Task: estimate the r²SCAN+rVV10 with HSE06 band edges result for a film of cubic ZnTe (110) on cubic CaSe (100).
Answer: valence band step from CaSe to ZnTe 0.600 eV and conduction band step from CaSe to ZnTe -0.213 eV

Task: estimate the r²SCAN+rVV10 with HSE06 band edges result for a film of B2 TlCl (110) on rhombohedral Sb2Te2Se (0001).
Answer: valence band step from Sb2Te2Se to TlCl -1.15 eV and conduction band step from Sb2Te2Se to TlCl 0.904 eV

Task: estimate the r²SCAN+rVV10 with HSE06 band edges result for a film of trigonal SrZn2As2 (0001) on rhombohedral SbI3 (0001).
Answer: valence band step from SbI3 to SrZn2As2 2.20 eV and conduction band step from SbI3 to SrZn2As2 1.10 eV

Q: What does r²SCAN+rVV10 with HSE06 band edges give for a film of rhombohedral AlF3 (10-11) on layered LiNbO2 (0001)?
A: The valence band step from LiNbO2 to AlF3 is -8.47 eV and the conduction band step from LiNbO2 to AlF3 is -0.0788 eV.

Q: What does r²SCAN+rVV10 with HSE06 band edges give for Fm-3m AgBr(100) on Fm-3m GeTe(100)?
A: The valence band step from GeTe to AgBr is -1.28 eV and the conduction band step from GeTe to AgBr is 0.384 eV.

Q: What does r²SCAN+rVV10 with HSE06 band edges give for a film of orthorhombic YF3 (010) on orthorhombic BaNb2O6 (010)?
A: The valence band step from BaNb2O6 to YF3 is -3.05 eV and the conduction band step from BaNb2O6 to YF3 is 2.92 eV.

Q: What does r²SCAN+rVV10 with HSE06 band edges give for a film of hexagonal SrP (10-10) on cubic MgSe (100)?
A: The valence band step from MgSe to SrP is 1.56 eV and the conduction band step from MgSe to SrP is 0.161 eV.

Q: What does r²SCAN+rVV10 with HSE06 band edges give for a film of cubic ZnS (111)B on α-CaF2 (111), coincidence cell 4?
A: The valence band step from CaF2 to ZnS is 3.23 eV and the conduction band step from CaF2 to ZnS is -2.85 eV.